Calculated properties

Ca2HfZrSb4 in P2/m, neutral Zr-on-Hf antisite, 32-atom cell by r2SCAN meta-GGA => density of states within about 0.4 eV of the Fermi level 0.213 states/eV per atom
Au3SbBi2, (100) surface slab, thickness ≈ 14 Å, indexed as {11-20} in the underlying hexagonal cell, Pb substituted for the outermost Bi by HISS => computed band gap 0.0 eV
Ge5Sb3 in Pm-3m by r2SCAN meta-GGA (remark: doubtful) => elastic Debye temperature 265.7 K
CoVO4 in C2/m, #12, (100)-oriented surface, t_film = 16.6 Å by DFT-LDA => electron affinity 7.6 eV